First-principles data

Within hybrid DFT (HSE06), a neutral Ge_Hf center (site 2 of 2) in Hf2TiGeO8 [P2] (36-atom host supercell) is found to have an average outward movement of the atoms coordinating the defect site of -0.130 Å and a largest displacement of a host atom of 0.216 Å. Within hybrid DFT (HSE06), Ta3W2Mo(11-20) [P3m1] (6.8 Å thin film) (remark: doubtful) is found to have a DOS within ~0.2 eV of E_F of 0.773 states/eV per atom. Within hybrid DFT (HSE06), a neutral H_i center in Ti2Si [P31m] (27-atom host supercell) is found to have a DOS within ~0.4 eV of E_F of 0.378 states/eV per atom. Within DFT (PBEsol), HfZr2TiN4(11-20) [P3m1] (4.6 Å thin film) is found to have a surface energy per unit area of 2.75 J/m^2. Within DFT (PBEsol), a (10-10)-oriented slab of K2AlF6 (thickness: approx. 10 Å, indexing: ordered cell, substitution: Rb for outermost K) is found to have a mean NN distance of 2.018 Å, a thickness excluding van der Waals radii of 8.019 Å and a distance from a substituent to the closest unsubstituted atom of the slab of 2.763 Å. A neutral Va_Si center (site 1 of 2) in ordered Si0.5Ge0.5 [P-4m2] (64-atom host supercell) was studied in DFT (r2SCAN), where its calculated highest occupied to lowest unoccupied eigenvalue gap equals 0.000 eV. Fe2IrAl3 [P4/mmm] was studied in mBEEF, where its DOS within ~0.2 eV of E_F equals 0.660 states/eV per atom, its DOS spin polarization near E_F equals -65.29 % and its highest spin magnetic moment among all atomic sites equals 0.511 Bohr magnetons. A Mn_Pt center in PtAuCuIn [I-4m2] (1/8 substitution) was studied in DFT (r2SCAN), where its energy of substitution equals 0.72 eV. Ba2SrIn [I-4] was studied in PET-OMat-S (machine-learned potential), where its formation energy from the elements equals -0.21 eV/atom. Within DFT-LDA, an atomically thin sheet of YClBr2 [C2/m] (1 ML) is found to have an EA of 3.89 eV. A Zn_Ga center (site 1 of 3) in In2Ga5Sb7 [I-4m2] (1/10 substitution) was studied in r²SCAN+rVV10, where its energy of substitution equals 0.46 eV. Within hybrid DFT (HSE06), MoNiAu2(110) [P4mm] (5.8 Å thin film) is found to have a calculated bandgap of 0.00 eV.